Computed values

When FeLaGe2O7 (space group P21/c) is calculated with r2SCAN+U, the modulus of elasticity in shear is 54 GPa and the elastic modulus (E) is 143 GPa.
We ran r2SCAN meta-GGA on Sc3HfSi4O13N (space group C2/m) and found that its modulus of elasticity in shear is 81 GPa and its elastic modulus (E) is 211 GPa.
When V2BeO4 (space group I41/a) is calculated with r2SCAN+U, the modulus of elasticity in shear is 117 GPa and the elastic modulus (E) is 294 GPa.
We ran r2SCAN meta-GGA on SrCaSn2O6 (space group R-3) and found that its modulus of elasticity in shear is 54 GPa and its elastic modulus (E) is 143 GPa.
We ran r2SCAN meta-GGA on Sc2B3O (space group R-3m) and found that its modulus of elasticity in shear is 100 GPa and its elastic modulus (E) is 234 GPa.
We ran r2SCAN meta-GGA on HfMn (space group Pm-3m) and found that its modulus of elasticity in shear is 18 GPa and its elastic modulus (E) is 50 GPa.
When LuMg2S3 (space group P-3m1) is calculated with r2SCAN+rVV10, the modulus of elasticity in shear is 57 GPa and the elastic modulus (E) is 141 GPa.
When MoNbGeAs3 (space group Cm) is calculated with r2SCAN meta-GGA, the modulus of elasticity in shear is 99 GPa and the elastic modulus (E) is 240 GPa.
We ran r2SCAN meta-GGA on Dy8CP6 (space group Fm-3m) and found that its modulus of elasticity in shear is 60 GPa and its elastic modulus (E) is 146 GPa.
When Pd5Co (space group Cmmm) is calculated with r2SCAN meta-GGA, the modulus of elasticity in shear is 65 GPa and the elastic modulus (E) is 174 GPa.
When Cr2CaO4 (space group Fd-3m) is calculated with r2SCAN+U, the modulus of elasticity in shear is 46 GPa and the elastic modulus (E) is 125 GPa.
We ran r2SCAN+rVV10 on Ga3AlSb4 (space group I-42m) and found that its modulus of elasticity in shear is 34 GPa and its elastic modulus (E) is 85 GPa.
We ran r2SCAN meta-GGA on Co3DyB2 (space group P6/mmm) and found that its modulus of elasticity in shear is 142 GPa and its elastic modulus (E) is 348 GPa.
When B2 MgLa (space group Pm-3m) is calculated with DFT (PBEsol), the modulus of elasticity in shear is 22 GPa and the elastic modulus (E) is 55 GPa.
When Al3ZnRh4 (space group Im-3m) is calculated with r2SCAN meta-GGA, the modulus of elasticity in shear is 116 GPa and the elastic modulus (E) is 293 GPa.
We ran r2SCAN+rVV10 on Bi3Ga (space group R-3m) and found that its modulus of elasticity in shear is 19 GPa and its elastic modulus (E) is 51 GPa.
We ran r2SCAN+rVV10 on CsIO3 (space group R3m) and found that its modulus of elasticity in shear is 18 GPa and its elastic modulus (E) is 44 GPa.
We ran r2SCAN+U on BeMgO2 (space group P3m1) and found that its modulus of elasticity in shear is 71.8 GPa and its elastic modulus (E) is 188 GPa.
We ran r2SCAN+rVV10 on Ga2OCl4 (space group P-1) and found that its modulus of elasticity in shear is 8 GPa and its elastic modulus (E) is 21 GPa.
We ran r2SCAN meta-GGA on Sr2Pb3Si3O11 (space group P-6) and found that its modulus of elasticity in shear is 29 GPa and its elastic modulus (E) is 69 GPa.
We ran r2SCAN meta-GGA on Zn9Cu14Si3 (space group R3m) and found that its modulus of elasticity in shear is 60 GPa and its elastic modulus (E) is 156 GPa.
We ran DFT (PBEsol) on AlLa4S3 (space group Pm-3m) and found that its modulus of elasticity in shear is 41 GPa and its elastic modulus (E) is 104 GPa.
We ran r2SCAN+rVV10 on CsDyS2 (space group R-3m) and found that its modulus of elasticity in shear is 29 GPa and its elastic modulus (E) is 73 GPa.
When ZnB2S4 (space group I-4) is calculated with r2SCAN meta-GGA, the modulus of elasticity in shear is 55 GPa and the elastic modulus (E) is 136 GPa.